| compound | system | method | remark | result |
|---|---|---|---|---|
| amorphous Al2O3 with 7.2×10¹⁴ OH/cm² | reaction O-H* + HfCpCl3 → O-Hf(C5H5)Cl2* + HCl (HfCpCl3 = trichloro(cyclopentadienyl)hafnium), 1.11 nm² cell, gas at 10 Pa | transition-state theory on r2SCAN+rVV10 | this method missed its lab check on sticking probabilities; a higher saddle may lie on the way; a lower path may exist; includes a surface proton's move; one patch of a glass that a learned potential made; other bonds change too; the slab has a lower form; with estimated vibrations | Arrhenius activation energy for reaction from the adsorbed state (250 °C) 0.81 eV; log10(ν / s⁻¹) of the reaction out of the adsorbed state at 250 °C 13.5; log10 of the first-order rate constant for reaction of the adsorbed species, in s⁻¹, at 250 °C 5.6 |
| non-crystalline Si3N4 with 4.3 surface NH2 and 4.3 surface NH per square nanometer | reaction N-H* + MoCl5 → N-MoCl4* + HCl at a full inhibitor layer of 2,2,6,6-tetramethyl-3,5-heptanedione (enol) (bound by Hthd + NH2* → C11H19O2* + NH3; 1.7 per nm²), less one molecule per cell,, 1.16 nm² cell, gas at 10 Pa | transition-state theory on r2SCAN+rVV10 | not checked against measurements; an unconfirmed saddle; its edge-sharing tetrahedra may be unusually reactive; one patch of a glass that a learned potential made; the adsorbed precursor is ionized, so this holds only at about one per cell; the reference layer relaxed to a lower form; the slab has a lower form; with estimated vibrations | Arrhenius activation energy for reaction from the adsorbed state (400 °C) 0.05 eV; log10(ν / s⁻¹) of the reaction out of the adsorbed state at 400 °C 10.6; log10 of the first-order rate constant for reaction of the adsorbed species, in s⁻¹, at 400 °C 10.2 |
| amorphous HfO2 with 6.7×10¹⁴ OH/cm² | reaction O-H* + HfCp(OMe)3 → O-Hf(C5H5)(OMe)2* + MeOH (HfCp(OMe)3 = (cyclopentadienyl)trimethoxohafnium) at a full inhibitor layer of bis(dimethylamino)dimethylsilane (bound by SiMe2(NMe2)2 + H* → SiC4H12N* + C2H7N; 1.7 per nm²), less one molecule per cell,, 1.19 nm² cell, gas at 10 Pa | transition-state theory on r2SCAN+rVV10 | not checked against measurements; one patch of a glass that a learned potential made; with estimated vibrations | Arrhenius activation energy for reaction from the adsorbed state (250 °C) 0.46 eV; log10(ν / s⁻¹) of the reaction out of the adsorbed state at 250 °C 13.1; log10 of the first-order rate constant for reaction of the adsorbed species, in s⁻¹, at 250 °C 8.7; log10 of the reactive sticking probability at 250 °C 0.0 |
| amorphous SiO2 with a methylated surface, used as a model of SiOCH, having 2.8 Si-CH3 and 1.4 OH per square nanometer | reaction O-H* + CoCp(CO)2 → O-Co(CO)2* + CpH (CoCp(CO)2 = dicarbonyl(cyclopentadienyl)cobalt), 1.45 nm² cell, gas at 10 Pa | transition-state theory on HSE06-D3(BJ)//r2SCAN+rVV10 | r2SCAN+rVV10 missed its lab check on sticking probabilities; one patch of a glass that a learned potential made; the slab may have a lower form | Arrhenius activation energy for reaction from the adsorbed state (250 °C) 1.73 eV; log10 of the first-order rate constant for reaction of the adsorbed species, in s⁻¹, at 250 °C -4.1; log10 of the reverse rate constant in s⁻¹ at 250 °C 9.9; log10 of the reactive sticking probability at 250 °C -14.9 |
| Si(100)-p(2×2) (bare surface, buckled dimers) | reaction PH2(tBu) → PH(tBu)* + H* (PH2(tBu) = (tert-butyl)phosphine), 1.18 nm² cell, gas at 10 Pa | transition-state theory on optB88-vdW//r2SCAN+rVV10 | r2SCAN+rVV10 missed its lab check on sticking probabilities; a lower path may exist | Arrhenius activation energy for reaction from the adsorbed state (250 °C) 0.43 eV; log10 of the first-order rate constant for reaction of the adsorbed species, in s⁻¹, at 250 °C 8.7; log10 of the reverse rate constant in s⁻¹ at 250 °C 4.3; log10 of the gross forward rate per site in s⁻¹ at 250 °C, not corrected for the reverse reaction 4.4 |
| Cl/Si0.5Ge0.5(100)-(2×1) (two Cl per dimer, one on each atom) | reaction Cl* + SiHCl3 → H* + SiCl4, 1.22 nm² cell, gas at 10 Pa | transition-state theory on r2SCAN+rVV10 | this method missed its lab check on sticking probabilities; one random arrangement of the alloy | Arrhenius activation energy for reaction from the adsorbed state (250 °C) 1.70 eV; log10(ν / s⁻¹) of the reaction out of the adsorbed state at 250 °C 11.6; log10 of the first-order rate constant for reaction of the adsorbed species, in s⁻¹, at 250 °C -4.8; log10 of the reverse rate constant in s⁻¹ at 250 °C -7.1; log10 of the reactive sticking probability at 250 °C -19.2 |
| amorphous TiO2 with 4.1×10¹⁴ OH/cm² | reaction O-H* + Ru(tmm)(CO)3 → O-Ru(CO)3(tmm·H)* (Ru(tmm)(CO)3 = tricarbonyl(trimethylenemethane)ruthenium) at a full inhibitor layer of aniline (bound by aniline + OH* → C6H6N* + H2O; 2.7 per nm²), 1.46 nm² cell, gas at 10 Pa | transition-state theory on r2SCAN+rVV10 | not checked against measurements; an unconfirmed saddle; one patch of a glass that a learned potential made; with estimated vibrations | Arrhenius activation energy for reaction from the adsorbed state (250 °C) 1.51 eV; log10(ν / s⁻¹) of the reaction out of the adsorbed state at 250 °C 12.5; log10 of the first-order rate constant for reaction of the adsorbed species, in s⁻¹, at 250 °C -2.1; log10 of the reactive sticking probability at 250 °C -11.9 |
| clean Cu(111) | reaction RuCp2 → C10H9Ru* + H* (by C-H scission; RuCp2 = bis(cyclopentadienyl)ruthenium) at a full inhibitor layer of butylphosphonic acid (bound by BuPO3H2 → PC4H10O3* + ½ H2; 5.4 per nm²), less one molecule per cell,, 1.48 nm² cell, gas at 10 Pa | transition-state theory on rev-vdW-DF2//r2SCAN+rVV10 | not checked against measurements; a higher saddle may lie on the way; an unconfirmed saddle; the inhibitors move aside, over an unknown barrier; the reference layer relaxed to a lower form; with estimated vibrations | Arrhenius activation energy for reaction from the adsorbed state (250 °C) 3.84 eV; log10 of the first-order rate constant for reaction of the adsorbed species, in s⁻¹, at 250 °C -24.3; log10 of the reverse rate constant in s⁻¹ at 250 °C 8.4; log10 of the reactive sticking probability at 250 °C -37.6 |
| TiN(111) with a full monolayer of O at the next-layer N lattice sites and 1/3 ML H bonded to O | reaction O-H* + RuCp2 → O-Ru(C5H5)* + CpH (RuCp2 = bis(cyclopentadienyl)ruthenium), 0.93 nm² cell, gas at 10 Pa | transition-state theory on r2SCAN+rVV10 | this method missed its lab check on sticking probabilities; the path was followed in a higher electronic state | Arrhenius activation energy for reaction from the adsorbed state (250 °C) 2.36 eV; log10(ν / s⁻¹) of the reaction out of the adsorbed state at 250 °C 13.0; log10 of the first-order rate constant for reaction of the adsorbed species, in s⁻¹, at 250 °C -9.7; log10 of the reverse rate constant in s⁻¹ at 250 °C 9.2; log10 of the reactive sticking probability at 250 °C -18.2 |
| bare Mo(110) | reaction Ru(tmm)(CO)3 → C7H5O3Ru* + H* (by C-H scission; Ru(tmm)(CO)3 = tricarbonyl(trimethylenemethane)ruthenium) at a full inhibitor layer of butanethiol (bound by BuSH → C4H9S* + ½ H2; 5.9 per nm²), less one molecule per cell,, 1.54 nm² cell, gas at 10 Pa | transition-state theory on r2SCAN+rVV10 | not checked against measurements; an unconfirmed saddle; with estimated vibrations | Arrhenius activation energy for reaction from the adsorbed state (250 °C) 0.52 eV; log10(ν / s⁻¹) of the reaction out of the adsorbed state at 250 °C 10.6; log10 of the first-order rate constant for reaction of the adsorbed species, in s⁻¹, at 250 °C 5.7; log10 of the reverse rate constant in s⁻¹ at 250 °C 5.1; log10 of the reactive sticking probability at 250 °C -9.7 |
| Cu2O(100) with 5.6 bridging OH/nm² (model of native copper oxide) | reaction O-H* + Ru(EtCp)(NC4H4) → O-Ru(EtCp)* + pyrrole (Ru(EtCp)(NC4H4) = (ethylcyclopentadienyl)(pyrrolyl)ruthenium), 1.43 nm² cell, gas at 10 Pa | transition-state theory on HSE06-D3(BJ)//r2SCAN+rVV10 | r2SCAN+rVV10 missed its lab check on sticking probabilities; a higher saddle may lie on the way | Arrhenius activation energy for reaction from the adsorbed state (250 °C) 1.58 eV; log10 of the first-order rate constant for reaction of the adsorbed species, in s⁻¹, at 250 °C -2.6; log10 of the reverse rate constant in s⁻¹ at 250 °C 10.9; log10 of the reactive sticking probability at 250 °C -9.2 |
| a-MoO3 surface (4.1 OH nm⁻²) representing the native oxide of molybdenum | reaction [C6H6N]* + MoCl5 → Cl* + [C6H6N]MoCl4 at a full inhibitor layer of aniline (bound by aniline + OH* → C6H6N* + H2O; 2.7 per nm²), less one molecule per cell,, 1.46 nm² cell, gas at 10 Pa | transition-state theory on rev-vdW-DF2//r2SCAN+rVV10 | not checked against measurements; a structure isn't fully relaxed; an inhibitor lifts off the surface, over an unknown barrier; from a constrained structure, not a true saddle; its electronic state is in doubt; one patch of a glass that a learned potential made; with estimated vibrations | Arrhenius activation energy for reaction from the adsorbed state (400 °C) 1.11 eV; log10 of the first-order rate constant for reaction of the adsorbed species, in s⁻¹, at 400 °C 4.9; log10 of the reactive sticking probability at 400 °C -1.2 |
| bare W(110) | reaction PhCOOH → C7H5O2* + H* (by O-H scission; PhCOOH = benzoic acid), 1.13 nm² cell, gas at 10 Pa | transition-state theory on r2SCAN+rVV10 | this method missed its lab check on sticking probabilities | Arrhenius activation energy for reaction from the adsorbed state (250 °C) 0.28 eV; log10(ν / s⁻¹) of the reaction out of the adsorbed state at 250 °C 13.1; log10 of the first-order rate constant for reaction of the adsorbed species, in s⁻¹, at 250 °C 10.4; log10 of the reverse rate constant in s⁻¹ at 250 °C -3.5; log10 of the reactive sticking probability at 250 °C 0.0 |
| hydroxylated m-ZrO2(-111) with 4.5 × 10¹⁴ bridging OH/cm² | reaction [C4H12NSi]* + Ru(EtCp)2 → EtCp* + [C4H12NSi]Ru(EtCp)* (Ru(EtCp)2 = bis(ethylcyclopentadienyl)ruthenium) at a full inhibitor layer of bis(dimethylamino)dimethylsilane (bound by SiMe2(NMe2)2 + H* → SiC4H12N* + C2H7N; 2.3 per nm²), 1.33 nm² cell, gas at 10 Pa | transition-state theory on r2SCAN+rVV10 | not checked against measurements; from a constrained structure, not a true saddle; the reference layer relaxed to a lower form; with estimated vibrations | Arrhenius activation energy for reaction from the adsorbed state (250 °C) 5.64 eV; log10(ν / s⁻¹) of the reaction out of the adsorbed state at 250 °C 12.5; log10 of the first-order rate constant for reaction of the adsorbed species, in s⁻¹, at 250 °C -41.9; log10 of the reactive sticking probability at 250 °C -55.6 |
| hydroxylated h-La2O3(0001) with 10.0 OH nm⁻² | reaction O-H* + HfCl4 → O-HfCl3* + HCl, 1.20 nm² cell, gas at 10 Pa | transition-state theory on rev-vdW-DF2//r2SCAN+rVV10 | this method missed its lab check on sticking probabilities; a higher saddle may lie on the way; includes a rearrangement of the surface; other bonds change too; the saddle may be that of another motion; the slab has a lower form; the surface has many forms, and lower ones may exist; with estimated vibrations | Arrhenius activation energy for reaction from the adsorbed state (250 °C) 1.27 eV; log10 of the first-order rate constant for reaction of the adsorbed species, in s⁻¹, at 250 °C 0.6 |
| amorphous Ta2O5 with 4.7×10¹⁴ OH/cm² | reaction O-H* + MoO2Cl2 → O-MoO2Cl* + HCl at a full inhibitor layer of trimethoxy(propyl)silane (bound by Si(nPr)(OMe)3 + H* → SiC5H13O2* + CH4O; 1.6 per nm²), less one molecule per cell,, 1.27 nm² cell, gas at 10 Pa | transition-state theory on r2SCAN+rVV10 | not checked against measurements; an unconfirmed saddle; one patch of a glass that a learned potential made; the slab has a lower form; with estimated vibrations | Arrhenius activation energy for reaction from the adsorbed state (400 °C) 0.61 eV; log10(ν / s⁻¹) of the reaction out of the adsorbed state at 400 °C 13.2; log10 of the first-order rate constant for reaction of the adsorbed species, in s⁻¹, at 400 °C 8.7; log10 of the reactive sticking probability at 400 °C -0.9 |